{"formula": "rubidium selenide", "sg": "P6̄2m", "xc": "r²SCAN+rVV10", "density [g/cm³]": 3.66, "energy above competing phases [meV/atom]": -160, "cohesive energy [eV/atom]": 2.71, "experiment": "Rb2Se (Fm-3m): density = 3.22 g/cm³, cohesive energy = 2.78 eV per atom (heats of formation)"}
{"formula": "BaGdH₆Rb", "sg": "P6̄", "xc": "PET-OMat, harmonic (on a structure that the potential relaxed and DFT didn't)", "lowest optical phonon at Γ (negative if imaginary) by a learned potential [cm⁻¹]": 55, "highest phonon at Γ without the LO shift by a learned potential [cm⁻¹]": 1045, "lowest phonon among the waves that double the cell (negative if imaginary) by a learned potential [cm⁻¹]": 48, "most imaginary phonon (negative, or 0 if there is none) by a learned potential [cm⁻¹]": 0, "top of the phonon spectrum by a learned potential [cm⁻¹]": 1071, "mean phonon frequency by a learned potential [cm⁻¹]": 561}